crystal; space group; system; theory; remark; result
process HCl + Zr(OH)3(NHZrF3) → ZrF3Cl + Zr(OH)3(NH2) in the aqueous phase; -; 1 M undissociated species in pure water, implicit solvent only; DLPNO-CCSD(T)/CBS//B3LYP-D4 plus ωB97M-V/SMD solvation; checked against only a few measurements; Gibbs free energy of reaction at 25 °C -94.5 kJ mol⁻¹
gas-phase dissociative electron attachment e⁻ + AlEt2Cl → AlEt2⁻ + Cl; -; -; PBE0-D3(BJ)//ωB97X-D3(BJ); not checked against measurements; thermochemical threshold E_th(0 K) 4.27 eV
monoclinic HfO2; P21/c; Ag interstitial defect, M_tot = 1 μ_B at q = +2, M_tot = 0 μ_B at q = +1; HISS; "the host also self-traps holes; such values missed their lab check"; "vertical transition energy for radiative hole capture, initial charge state +1 0.41 eV; optical ionization energy (vertical) for hole detrapping from charge +2 3.61 eV"
low-cristobalite SiO2(101) carrying 4.9 single silanol (≡Si–OH) sites per nm²; -; "etch step (*O)3HfF + HF(g) → (*O)2HfF2···*OH (HF adding across the Hf-O back bond; Hf in place of the reacting Si atom), 1.63 nm² supercell"; r2SCAN+rVV10; -; "ZPE correction to E_a (adsorbed state → TS) -0.01 eV; zero-point energy correction to the TS energy with respect to the isolated reactants 0.03 eV; ZPE correction to the reactant adsorption energy 0.05 eV; ZPE(product) − ZPE(separated reactants) 0.11 eV"